Simulation summary

According to PET-OMAD-S (machine-learned potential), the Si_{C} defect in TiZrCN (R3m) (1-in-7 replacement) has a substitution energy of 3.13 eV.

At the revPBE+D3(BJ) level, the C_{N} defect (site 2 of 4) in Si2GeN4 (P21/m) (1-in-16 replacement) (remark: doubtful: it includes the strain energy of another functional's geometry) shows a substitution energy of 3.39 eV.